Computed values

| crystal | symmetry | method | remark | magnetic moment [μ_B/atom] |
|---|---|---|---|---|
| Ba2IrCuO6 | I4/m | DFT (PBEsol) | doubtful | 0.0 |